wz-GaN:Zn,Ti with 8.33% Zn and 8.33% Ti as percentages of all cation sites (unstressed, disorder represented by a single Ga40Zn4Ti4N48 quasirandom cell) was studied in DFT-r2SCAN (remark: the same calculation in r2SCAN+rVV10 missed its lab check), where its ε∞ (E ⊥ c) equals 5.75 and its extraordinary component of the high-frequency dielectric tensor, E ∥ c equals 6.06.
Within DFT-PBEsol, wz-GaN:Ca,Ti with 8.33% Ca and 8.33% Ti as percentages of all cation sites (unstressed, disorder represented by a single Ga40Ca4Ti4N48 quasirandom cell) (remark: the same calculation in r2SCAN+rVV10 missed its lab check) is found to have an ε∞ (E ⊥ c) of 6.30 and an extraordinary component of the high-frequency dielectric tensor, E ∥ c of 6.58.
Within DFT-r2SCAN, wurtzite AlN with In on 12.5% of the cation sites and Y on 12.5% of the cation sites (stress-free, one quasi-random Al36In6Y6N48 cell) (remark: the same calculation in r2SCAN+rVV10 missed its lab check) is found to have an ε∞ (E ⊥ c) of 4.87 and an extraordinary component of the high-frequency dielectric tensor, E ∥ c of 5.05.
wurtzite AlN:Zr with 12.5% cation-site substitution and 4.17% of cation sites vacant for charge compensation (unstressed, disorder represented by a single Al40Zr6N48 quasirandom cell) was studied in r2SCAN+rVV10 (remark: this method missed its lab check), where its ε∞ (E ⊥ c) equals 4.70 and its extraordinary component of the high-frequency dielectric tensor, E ∥ c equals 4.89.